DFT results

## chalcopyrite CdSiAs$_2$, +1.5% shear strain between [110] and [001]
MACE-MPA-0 (machine-learned potential) results
remark: without LO-TO splitting
highest zone-center phonon: 341 cm⁻¹

## MgHgZnSe$_3$ (magnesium mercury zinc selenide) [P3m1, No. 156], -1% biaxial strain in the (11-20) plane
r²SCAN+D4 results
volume: 25.6 Å³ per atom

## Cu$_2$ZnSiSTe$_3$ [Cm, No. 8]
PBEsol results
bulk modulus: 65 GPa

## FeSi [Pm-3m], at 9 GPa
TM results
volume: 9.9 Å³ per atom

## BaY2Ag3 [P4/mmm]
r²SCAN results
lattice constant a: 3.757 Å
lattice constant c: 11.32 Å
density: 6.636 g/cm³
mean distance to the nearest neighbour: 3.163 Å

## TiMo$_5$Pt$_2$ intermetallic [P$\bar{4}$m2, No. 115]
r²SCAN results
volume: 15.5 Å³ per atom

## TiNbP$_2$ (titanium niobium phosphide) [P$\bar{3}$m1, No. 164]
optB88-vdW results
volume: 16.1 Å³ per atom

## SbS [P$\bar{3}$m1, No. 164]
r²SCAN+D3(BJ) results
remark: without LO-TO splitting
highest zone-center phonon: 279 cm⁻¹

## NiCuAl [Cmcm], +2.4% biaxial strain in the (010) plane, other dimensions held
PBEsol results
remark: without LO-TO splitting
highest zone-center phonon: 325 cm⁻¹

## Zn$_2$Hg$_2$Se$_3$Te [P3m1, No. 156]
HSE06 results
theoretical smallest direct gap: 0.587 eV
hole mass (harmonic mean over directions): 0.160 m_e

## LiFe2Si [Fm-3m]
mBEEF results
density of states within about 0.2 eV of the Fermi level: 1.181 states/eV per atom
mean Fermi velocity: 2.491 10⁵ m/s
spin polarisation near the Fermi level: -84.33 %
largest spin moment on one atom: 1.370 μB

## Hf$_2$RuTiO$_8$ (hafnium ruthenium titanium oxide) [Cmmm, No. 65]
MACE-MPA-0 (machine-learned potential) results
volume: 11.9 Å³ per atom

## BaCuAgVS4 [C2]
WC results
remark: doubtful: it includes the strain energy of another functional's geometry
formation energy: -0.95 eV per atom

## Sc$_4$Ru intermetallic [I4/m, No. 87]
PET-MAD-S 1.6 (machine-learned potential) results
formation energy: -0.33 eV per atom

## CdMg4S4Se [I-4m2], -4.5% biaxial strain in the (110) plane, other dimensions held
optB86b-vdW results
theoretical band gap: 2.82 eV

## Ba2RhNbO6 [Fm-3m]
r²SCAN results
lowest optical phonon at the zone centre (negative if imaginary): 124.6 cm⁻¹
mean lattice thermal conductivity at 300 K: 10.43 W/(m K)
mean lattice thermal conductivity at 300 K with a single isotope of each element: 10.47 W/(m K)

## CaCu$_2$ intermetallic [Imma, No. 74]
MACE-MPA-0 (machine-learned potential) results
bulk modulus: 50 GPa

## TiNbMoAl$_5$ intermetallic [P4/mmm, No. 123]
HSEsol results
density of states within about 0.2 eV of the Fermi level: 0.365 states/eV per atom

## Mg$_4$SSe$_2$Te [P$\bar{4}$m2, No. 115], +0.8% uniaxial strain along [110]
PBEsol results
static dielectric constant: 7.5

## HfO$_2$ (hafnium oxide) [C2/m, No. 12]
r²SCAN results
theoretical band gap: 5.07 eV
measured: HfO2 (monoclinic, P21/c): band gap = 5.7 eV

## TiCu$_5$ intermetallic [F$\bar{4}$3m, No. 216]
EAM (force field) results
remark: without LO-TO splitting
highest zone-center phonon: 390 cm⁻¹

## GeO2 [P21/c]
LDA results
remark: doubtful: it includes the strain energy of another functional's geometry
formation energy: -1.87 eV per atom
measured: GeO2 (phase not stated): formation enthalpy = -539.2 kJ/mol

## Cd$_3$ZnTe$_4$ (cadmium zinc telluride) [Pm, No. 6]
LDA results
theoretical band gap: 0.80 eV

## V2TiS5Te [P3m1]
r²SCAN+D3(BJ) results
remark: without LO-TO splitting
highest zone-center phonon: 416 cm⁻¹

## Ge3Si [P-4m2], at 4 GPa
HSE06 results
theoretical smallest direct gap: 1.198 eV

## Li$_2$Ga$_2$SeTe$_3$ [C2, No. 5]
PBEsol results
transverse speed of sound in a polycrystal: 1.724 km/s
elastic Debye temperature: 189.9 K

## Y$_2$O$_2$ClBr [P4mm, No. 99]
MACE-MPA-0 (machine-learned potential) results
remark: doubtful: it relaxed to a cell whose proportions differ from the given one's by over 8%
shear modulus (Hill average): 21.89 GPa
Young's modulus (Hill average): 53.72 GPa
elastic constant C11: 133.4 GPa
elastic constant C12: 28.94 GPa
elastic constant C13: 11.60 GPa
elastic constant C33: 23.55 GPa

## GaAsO$_4$ [I$\bar{4}$, No. 82]
SevenNet-0 (machine-learned potential) results
bulk modulus: 22 GPa

## Hf$_3$RuIn$_2$ intermetallic [P4/mmm, No. 123]
PBEsol results
volume: 19.6 Å³ per atom

## NaLiBe2Sb2 [P-3m1], +3.6% uniaxial strain along [11-20]
PET-OMAD-S (machine-learned potential) results
lowest optical phonon at the zone centre (negative if imaginary): 54.45 cm⁻¹

## GaAlPAs [R3m]
HSE03 results
theoretical band gap: 1.93 eV

## Mg$_2$NiCu intermetallic [P4/mmm, No. 123]
r²SCAN results
lattice constant a: 3.037 Å
lattice constant c: 6.258 Å
density: 4.915 g/cm³
mean distance to the nearest neighbour: 2.640 Å